the gas-phase reaction FeCp(SiH3)(CO)2 → FeCp(CO)2 + SiH3 / ωB97M-V//PBE0-D3(BJ) (remark: not checked against measurements; unsure, as CCSD(T) disagrees) / BDE at 298 K: 246.8 kJ mol⁻¹ / free energy change ΔG for the reaction at 298 K, 1 bar: 193 kJ mol⁻¹ / free energy change ΔG for the reaction at 500 K, 1 bar: 156 kJ mol⁻¹ / free energy change ΔG for the reaction at 700 K, 1 bar: 119 kJ mol⁻¹
gas-phase dissociative electron attachment e⁻ + Sb(SiMe3)2 → Sb(SiMe3) + SiMe3⁻ / ωB97M-V//ωB97X-D3(BJ) (remark: not checked against measurements) / thermochemical threshold at 0 K: 1.66 eV
gaseous RhH(MeCp)Cl / ωB97X-D3(BJ) / μ_tot: 6.39 D
gas-phase ion-pair formation e⁻ + TiCp(OH) → TiCp⁺ + OH⁻ + e⁻ / B2GP-PLYP-D3(BJ)//ωB97X-D3(BJ) (remark: not checked against measurements) / thermochemical threshold at 0 K: 9.31 eV
reaction Ru(Me-amd)* → Ru* + Me-amd* on Ru(0001), Me-amd: N,N'-dimethylacetamidinate / rev-vdW-DF2 / breaking Ru-N bond distance at the TS: 2.30 Å / ν_imag of the transition state (magnitude, slab frozen): 20 1/cm / net charge on the adsorbate at the saddle point (Bader partitioning): -0.30 e / ZPE correction to Ea,fwd: -0.01 eV
fluorinated wurtzite ZnO(10-10), with 11.9 F per nm², ligand transfer F* + AlCl(CH3)2 → CH3* + AlFCl(CH3), which hands CH3 to a top Zn atom (originally bonded to 4 F and 1 O), 1.34 nm² cell / r²SCAN+rVV10 (remark: this method missed its lab check on barriers; a higher saddle may lie on the way; a lower path may exist; the surface is metastable, as it has a lower form) / activation energy from the adsorbed state: 1.10 eV / relative energy of the transition state, with the separated reactants as zero: -0.94 eV / reverse activation barrier relative to the adsorbed products: 1.45 eV / overall activation energy with desorption included, taken as the largest climb from any state to a later one: 2.01 eV
gas-phase reaction W(CO)5(OH2) → W(CO)4(OH2) + CO / ωB97M-V//PBE0-D3(BJ) (remark: this method missed its lab check) / BDE at 298 K: 151.0 kJ mol⁻¹ / free energy change ΔG for the reaction at 298 K, 1 bar: 108 kJ mol⁻¹ / free energy change ΔG for the reaction at 500 K, 1 bar: 77 kJ mol⁻¹ / free energy change ΔG for the reaction at 700 K, 1 bar: 47 kJ mol⁻¹
amorphous phase of In-Ga-Zn-O with 1:3:6 cation stoichiometry, O atom (bonded to 2 In and 2 Zn at 2.01 to 2.23 Å), pristine, quenched model 1 / r²SCAN with semicore states (remark: such values missed their lab check; a learned potential made the glass) / nuclear quadrupole coupling constant C_Q of ¹⁷O: 3.21 MHz